Simulation summary

B3LYP-D4/C-PCM with 12 explicit outer waters run on aqueous [Ce(C7H4O3)(H2O)6]⁺, square antiprismatic, doublet, ligand bound by 1 carboxyl O and 1 phenolic O; ligand, in any protonation state: salicylate finished: mean bond length from Ce to the ligand's phenolic O = 2.367 Å, mean bond length from Ce to the ligand's carboxyl O = 2.393 Å, mean bond length from Ce to water = 2.635 Å, number of hydrogen bonds donated to the outer waters = 12, number of hydrogen bonds accepted from the outer waters = 5